First-principles data

Calculations on B in place of one Mo atom 5.2 Å below the Mo(111) surface with rev-vdW-DF2 yield a B height above the topmost atoms of the clean surface of -5.58 Å, an off-center displacement of B of 0.70 Å, a shortest d(B–Mo) of 2.32 Å, a q_Bader(B) of -0.68 e and a maximum displacement of the host atoms of 0.14 Å.
With rev-vdW-DF2, we obtain for one boron atom incorporated on the scandium sublattice of Al3Sc at 2.6 Å below the Al/Sc-terminated (111) face (B displaced from the lattice site after relaxation) a B height above the topmost atoms of the clean surface of -1.31 Å, an off-center displacement of B of 1.83 Å, a shortest d(B–Al) of 2.18 Å, a shortest d(B–Sc) of 2.36 Å, a q_Bader(B) of -2.83 e and a maximum displacement of the host atoms of 1.11 Å.